DFT results

ωB97X-D3(BJ) predicts that the transition state of the gas-phase oxidative addition Rh(MeCp) + NH3 → RhH(MeCp)(NH2) (singlet path) has a breaking nitrogen–hydrogen bond distance of 1.38 Å, a MBO of the breaking N–H bond of 0.46, a Rh-N distance (forming bond) of 2.03 Å, a Mayer bond order of the developing rhodium–nitrogen bond of 0.52, a Rh-H distance (forming bond) of 1.61 Å and a Mayer bond order of the developing rhodium–hydrogen bond of 0.54.

r2SCAN-D4//ωB97X-D3(BJ) predicts that the gas-phase ion-pair formation e⁻ + AlMe2(NH2) → AlMe2⁺ + NH2⁻ + e⁻ (remark: not checked against measurements) has a thermochemical threshold at 0 K of 10.16 eV.

RPBE//rev-vdW-DF2 predicts that adsorbed MoO₂(acac) on the molybdenum (111) surface (acac: acetylacetonate) (remark: the same calculation in rev-vdW-DF2 missed its lab check) has a ΔE_f [Mo(s), CH₄(g), H₂O(g), H₂(g) reference] of 3.08 eV.

r2SCAN-D4//ωB97X-D3(BJ) gives the gas-phase dissociative ionization e⁻ + SnCl4(NHMe2) → SnCl4⁺ + HNMe2 + 2 e⁻ (remark: not checked against measurements) a thermochemical threshold at 0 K of 11.87 eV.

r2SCAN + Boltzmann transport with a constant mean free path predicts that CrB-type PtZr (geometry optimized at the r²SCAN level, axis convention a < c < b) (remark: not checked against measurements; the lattice has imaginary phonons at 295 K in one or more functionals) has a [ρ(B) − ρ(0)]/ρ(0) (orbital, B ⊥ J, mean of three axes, Bλ = 100 T nm) of 1.8 %, a [ρ(B) − ρ(0)]/ρ(0) (orbital, B ⊥ J, mean of three axes, Bλ = 1000 T nm) of 38 %, an ordinary (orbital) longitudinal magnetoresistance averaged over three axes at a field–mean-free-path product of 100 T nm of 0.75 % and an ordinary (orbital) longitudinal magnetoresistance averaged over three axes at a field–mean-free-path product of 1000 T nm of 14 %.

r2SCAN+rVV10 predicts that a surface O atom (bonded to 2 Si; 2.9 Å below the surface's top heavy atom; one of 8 alike) of Cl-terminated α-cristobalite SiO₂(101) (4.9 Cl/nm²) has a shortest O-Si bond distance of 1.61 Å and a longest O–Si bond length of 1.62 Å.

r²SCAN predicts that hexagonal Laves phase Be₂Mo (r2SCAN-relaxed structure) has a ρλ along the a axis at constant λ of 18.4 ×10⁻¹⁶ Ω m², a resistivity–mean free path product for transport along c, constant-λ approximation of 11.4 ×10⁻¹⁶ Ω m² and a ρλ (constant λ, from direction-averaged σ) of 15.3 ×10⁻¹⁶ Ω m².

PBEsol gives the band of the Si-Ge stretch of GeH3 bonded to Si (mixed with the motion of the slab's own bonds; 2 modes per cell) at the reacting site after the step Ge2H6(g) → GeH3* + GeH3* (at the two atoms of one dimer (bare Si and bare Si)) on otherwise H-terminated Si(001)-2×1 (cell area 2.4 nm²) (remark: the product may have lower forms; less sure, as it couples to atoms that were held) an intensity-weighted ⟨ν̃_harm⟩ of 402 cm⁻¹.

HSE06 gives a lutetium-for-hafnium substitution (Lu_Hf) in ferroelectric orthorhombic HfO₂ (spin magnetic moments of 2 and 1 μB in charge states +1 and 0, respectively) (remark: the same atoms are lower as another defect; the carrier changes its orbital on the way; from an extrapolated curve; such barriers missed their lab check, and real ones can be far lower) a classical hole capture barrier at charge 0 from the configuration coordinate diagram of 0.08 eV and a ΔE_b for h⁺ capture (Marcus), initial charge state 0 of 0.10 eV.

rev-vdW-DF2 gives the band of the C-C stretch of CH bonded to two C and Ru (mixed with the bend of CH bonded to two C and Ru; the 4th highest in wavenumber of 4 such; one mode per cell) at the reacting site after the step aniline → NHPh* + H* (aniline dissociates at a bond to H) on bare (0001)-oriented Ru (cell area 1.0 nm²) (remark: the product may have lower forms) an average length of the stretching bonds of 1.442 Å.

B2GP-PLYP-D3(BJ)//ωB97X-D3(BJ) predicts that the gas-phase dissociative ionization e⁻ + WO2(OEt)2 → WO(OEt)2⁺ + O + 2 e⁻ (remark: not checked against measurements) has a thermochemical threshold at 0 K of 14.05 eV.

r²SCAN gives an In atom (with a share of the trapped electrons; neighbours O at 2.14, 2.21, 2.30 and 2.42 Å; nearest metal Zn at 2.61 Å; 4.13 Å from the defect) at an O vacancy holding one H (charge -1; as H on metal; the missing O was bonded to 1 Ga and 2 Zn; nearest metals Ga at 1.6 Å, Zn at 2.4 Å, Zn at 2.8 Å, Zn at 3.3 Å and Ga at 3.3 Å) in amorphous InGaZnO4 of low density (5.53 g/cm³) (remark: such values missed their lab check, which had only other elements; a learned potential made the glass; metals trap two of the electrons, and in HSE06 such forms are almost never as stable as charge +1) a C_Q (e²qQ/h) of ¹¹⁵In of -241 MHz and an asymmetry parameter of the nuclear quadrupole interaction of 0.07.